Computed values

CHCHCHCCCHO* on Mo(110) by rev-vdW-DF2 (remark: this method missed its lab check) → formation energy (against CH4(g), H2O(g) and H2(g)) 4.18 eV
Lu/Ta co-doped tetragonal HfO2 (P42/nmc) with 12.5% Lu and 12.5% Ta on the cation sites, stress-free, one quasi-random Hf24Lu4Ta4O64 cell by r²SCAN+rVV10 (remark: not checked against measurements) → theoretical band gap (counting any defect levels) 4.2 eV
Si(100)-(2×1), with one Cl on each dimer atom, etch step (*Ge)SiCl3 → *GeCl + SiCl2(g) (SiCl2 leaving; once the site has reacted with 2 Cl2; Ge in place of two of the site's Si neighbours), 1.18 nm² cell by r²SCAN+rVV10 (remark: not checked against measurements; includes the strain of a crowded layer) → reaction energy (to the adsorbed products, before desorption) 1.05 eV
SiH2I2 adsorbed on bare θ-TaN(0001), ending in Ta, coverage 1.12 per nm², reacted: split into SiH2 (on Ta) and 2 × I (on Ta), 2 I-Si bonds opened by rev-vdW-DF2 (remark: the same calculation in r2SCAN+rVV10 missed its lab check; the surface is metastable, as it has a lower form) → reactive adsorption energy from the gas (negative if exothermic) -6.61 eV
the gas-phase dissociative ionization e⁻ + TMDSO → (CH3)2SiHOSi(CH3)2⁺ + H + 2 e⁻, parent molecule: 1,1,3,3-tetramethyldisiloxane by B2GP-PLYP-D3(BJ)//ωB97X-D3(BJ) (remark: not checked against measurements) → thermochemical threshold energy at 0 K 9.72 eV
bare TiN(100) vs. amorphous SiO2 (4.1 OH nm⁻²), initial uptake of WF6 after the inhibitor bis(dimethylamino)dimethylsilane (100 Pa; a full layer wherever it stays), precursor at 10 Pa by transition-state theory on optB88-vdW//r²SCAN+rVV10 (no better than guessing on published processes) (remark: r2SCAN+rVV10 missed its lab check on sticking probabilities; first steps on ideal surfaces, not a film's selectivity; one patch of a glass that a learned potential made; the slab has a lower form; this approach missed its lab check on selectivity) → log10 of the uptake rate on TiN(100) over that on SiO2 (250 °C) 13.3
Si0.5Ge0.5(100)-(2×1):F (one F per dimer atom), etch step (*Si)2SiF2 + HF(g) → (*Si)SiF3 + *SiH (HF breaking the Si-Si back bond; once the site has reacted with 1 F2), at the Si that starts bonded to F at 1.59, F at 1.59, Si at 2.33 and Si at 2.34 Å, whose 2.34 Å bond breaks, 1.22 nm² cell by r²SCAN+rVV10 (remark: one random arrangement of the alloy) → zero-point correction to the activation barrier (from the adsorbed state) -0.11 eV, zero-point correction to the transition-state energy (relative to the separated reactants) -0.04 eV, zero-point correction to the adsorption energy before reaction 0.07 eV, zero-point correction to the reaction energy (from the separated reactants to the product) 0.04 eV
adsorbate-free α-Al2O3(0001), ordered monolayer of the amine C18H39N (R-NH2 → RNH2*, R = octadecyl) by BEEF-vdW on rev-vdW-DF2 geometries (remark: this kind of calculation missed its lab check) → packing density with the lowest energy per molecule (out of 2.56, 3.41 and 5.11) 2.56 molecules/nm²